r2SCAN+rVV10 predicts that Ba2Cd3Bi4 [Cmce] has a DOS at E_F with SOC of 0.30 per eV per atom. DFT-r2SCAN gives Ta2MoSi2 [P4/mbm] a DOS at E_F with SOC of 0.52 per eV per atom.